R3m-structured InGaZnO4 with 7.7×10²⁰ Ta atoms per cubic centimeter in place of 6.25% of its Zn atoms, Ga and Zn in different layers, q = 0 dopant with periodic images, r2SCAN lattice of the undoped host, site point group m / DFT-r2SCAN (remark: not checked against measurements) / avg. NN bond length at the Ta atom 1.877 Å / smallest interatomic separation between Ta and its nearest neighbors (NN) 1.875 Å / largest distance from Ta to a nearest neighbor 1.883 Å / Ta displacement from the substitutional site 0.02 Å / average first-shell distance around the replaced atom in the undoped lattice 1.987 Å / average linear lattice strain if the cell were allowed to relax 0.525 %